r2SCAN+rVV10 run on trigonal SnSe2(0001)/cubic PbTe(100) finished: work of separation = 0.35 J/m², shortest distance across = 3.48 Å, interface dipole = 0.58 eV
r2SCAN+rVV10 run on tetragonal InGaP2(100) [zincblende (110)]/orthorhombic GeSe(001) finished: work of separation = 0.72 J/m², shortest distance across = 2.36 Å, interface dipole = 0.46 eV
r2SCAN+rVV10 run on tetragonal SnO2(110)/orthorhombic AgCd2GaS4(100) finished: work of separation = 1.08 J/m², shortest distance across = 1.92 Å, interface dipole = 0.23 eV
r2SCAN+rVV10 run on CuPd(110) deposited on LiTaO3(10−10) (lithium niobate type) (remark: this method failed a lab check: a work of adhesion's change between two substrates) finished: work of separation = 1.17 J/m², work of adhesion (at most twice the metal's surface energy) = 1.17 J/m², contact angle = 114 degrees
r2SCAN+rVV10 run on CuZn(110) on V-ended VB2(0001) (aluminium diboride structure) finished: work of separation = 4.11 J/m², work of adhesion (at most twice the metal's surface energy) = 3.23 J/m², contact angle = 0 degrees, spacing = 2.08 Å
r2SCAN+rVV10 run on rhombohedral PtTe(0001)/cubic TiRu(110) finished: work of separation = 2.15 J/m², shortest distance across = 2.59 Å, contact potential = 0.14 eV
r2SCAN+rVV10 run on tetragonal RbAlF4(001)/cubic Na3OCl(100) finished: work of separation = 0.26 J/m², shortest distance across = 2.26 Å, interface dipole = -3.07 eV
r2SCAN+rVV10 run on RuAl(110) deposited on WSi2(001) (molybdenum disilicide type) (remark: this method failed its lab check) finished: work of separation = 4.15 J/m², work of adhesion (at most twice the metal's surface energy) = 4.15 J/m², contact angle = 57 degrees
r2SCAN+rVV10 run on cubic Pt(111)/orthorhombic YCuS2(100) (remark: this method failed a lab check: work of separation) finished: work of separation = 1.80 J/m²
r2SCAN+rVV10 run on R-3m CdCN2(01-12) on I4/mmm Ca4As2O(001) finished: work of separation = 0.85 J/m², shortest distance across = 2.38 Å, interface dipole = 0.42 eV
r2SCAN+rVV10 run on Al3Sc(111) deposited on B-terminated VB2(0001) (aluminium diboride type) finished: work of separation = 3.28 J/m², work of adhesion (at most twice the metal's surface energy) = 3.00 J/m², contact angle = 0 degrees, spacing = 1.83 Å
r2SCAN+rVV10 run on cubic PtAs2(100)/orthorhombic Zn2SnO4(001) [spinel (100)] finished: work of separation = 1.19 J/m², shortest distance across = 1.82 Å, interface dipole = 1.23 eV
r2SCAN+rVV10 run on orthorhombic CuSe2(010)/orthorhombic Sc2S3(001) (remark: this method failed a lab check: work of separation) finished: work of separation = 0.94 J/m²
r2SCAN+rVV10 run on tetragonal Cu2CdGeTe4(103)/hexagonal MoS2(0001) finished: work of separation = 0.25 J/m², shortest distance across = 2.28 Å, interface dipole = 0.11 eV
r2SCAN+rVV10 run on cubic MgAl2O4(110)/tetragonal MnF2(100) finished: work of separation = 1.33 J/m², shortest distance across = 1.91 Å, interface dipole = -0.24 eV
r2SCAN+rVV10 run on tetragonal ZrAl3(101)/hexagonal Hf5Ge3(10-11) finished: work of separation = 3.13 J/m², shortest distance across = 2.53 Å, contact potential = 0.97 eV
r2SCAN+rVV10 run on tetragonal InGaP2(001) [zincblende (100)]/cubic MgS(100) finished: work of separation = 0.42 J/m², shortest distance across = 2.45 Å, interface dipole = 1.20 eV
r2SCAN+rVV10 run on Pbca HfO2(010) on Fm-3m Cs2TeCl6(100) finished: work of separation = 0.37 J/m², shortest distance across = 2.74 Å, interface dipole = 3.31 eV
r2SCAN+rVV10 run on P-3m1 PtTe2(0001) on Cmcm ZrSi(001) finished: work of separation = 1.23 J/m², shortest distance across = 2.81 Å, contact potential = 0.87 eV
r2SCAN+rVV10 run on orthorhombic Y3Ge4(001)/hexagonal Zn(0001) finished: work of separation = 1.50 J/m², shortest distance across = 2.45 Å, contact potential = -1.33 eV
r2SCAN+rVV10 run on orthorhombic LaYO3(100)/cubic ScF3(110) finished: work of separation = 2.28 J/m², shortest distance across = 1.98 Å, interface dipole = -3.10 eV
r2SCAN+rVV10 run on tetragonal CuBSe2(101)/tetragonal InGaP2(112) [zincblende (110)] finished: work of separation = 1.01 J/m², shortest distance across = 2.16 Å, interface dipole = -0.05 eV
r2SCAN+rVV10 run on orthorhombic InS(100)/orthorhombic Sr2Ge(001) finished: work of separation = 1.22 J/m², shortest distance across = 2.36 Å, interface dipole = 3.12 eV
r2SCAN+rVV10 run on cubic TbTe(100)/cubic ThSe(100) finished: work of separation = 1.10 J/m², shortest distance across = 3.17 Å, contact potential = 0.86 eV
r2SCAN+rVV10 run on cubic Ca3PN(110)/orthorhombic YScO3(001) finished: work of separation = 0.93 J/m², shortest distance across = 2.25 Å, interface dipole = -0.53 eV
r2SCAN+rVV10 run on tetragonal RuO2(110)/cubic K2PdCl6(100) (remark: this method failed a lab check: work of separation) finished: work of separation = 0.62 J/m²
r2SCAN+rVV10 run on Pmmn Cu3Sn(001) on R-3c AlF3(11-20) (remark: this method failed a lab check: work of separation) finished: work of separation = 0.20 J/m²
r2SCAN+rVV10 run on tetragonal SrO2(001)/rhombohedral NaInSe2(10-14) finished: work of separation = 0.39 J/m², shortest distance across = 2.32 Å, interface dipole = -0.16 eV
r2SCAN+rVV10 run on Cu3Au(111) on KCl(110) (rock salt structure) (remark: this method failed a lab check: a work of adhesion's change between two substrates) finished: work of separation = 0.46 J/m², work of adhesion (at most twice the metal's surface energy) = 0.46 J/m², contact angle = 136 degrees
r2SCAN+rVV10 run on cubic ScPd3(111)/hexagonal Cr2AlC(0001) finished: work of separation = 4.59 J/m², shortest distance across = 2.58 Å, contact potential = 0.01 eV
r2SCAN+rVV10 run on Co(0001) deposited on V-terminated V2AlC(0001) (211 MAX type) (remark: this method failed its lab check) finished: work of separation = 5.13 J/m², work of adhesion (at most twice the metal's surface energy) = 5.10 J/m², contact angle = 0 degrees
r2SCAN+rVV10 run on Rh(001) deposited on CoO-terminated PtCoO2(01−11) (delafossite type) finished: work of separation = 3.04 J/m², work of adhesion (at most twice the metal's surface energy) = 3.04 J/m², contact angle = 91 degrees, spacing = 1.27 Å